At the PBEsol level, MnFe$_3$N$_4$ in Amm2, no. 38 shows a cell volume per atom of 9 Å^3/atom.

At the CHGNet 0.3.0 (machine-learned potential) level, AlIn$_2$Sb$_3$ in Imm2, no. 44 (+2% uniaxial deformation along [100]) (remark: doubtful: it relaxed to a cell whose proportions differ from the given one's by over 8%) shows a cell volume per atom of 29 Å^3/atom.